## BiSe (R3m)
r2SCAN+D4 results
shear elastic modulus: 12 GPa
elastic modulus: 31 GPa

## MoRuSi (Pnma)
r²SCAN results
shear elastic modulus: 85 GPa
elastic modulus: 230 GPa

## Ba₅Ru₂O₁₀ (P6₃/mmc, No. 194)
r²SCAN results
shear elastic modulus: 37 GPa
elastic modulus: 97 GPa

## Bi₂Pt₃Te₄ (P-3m1, No. 164)
r2SCAN+D4 results
shear elastic modulus: 30 GPa
elastic modulus: 76 GPa

## ScFe₂Sn (I4/mmm, No. 139)
r²SCAN results
shear elastic modulus: 56 GPa
elastic modulus: 143 GPa

## Hf₂Ta₄C₅ (C2/m, No. 12)
r²SCAN results
shear elastic modulus: 175 GPa
elastic modulus: 429 GPa

## Sc₂WB₃ (Cmcm, No. 63)
r²SCAN results
shear elastic modulus: 150 GPa
elastic modulus: 355 GPa

## MgHfSe₃ (R-3, No. 148)
r2SCAN+rVV10 results
shear elastic modulus: 32 GPa
elastic modulus: 83 GPa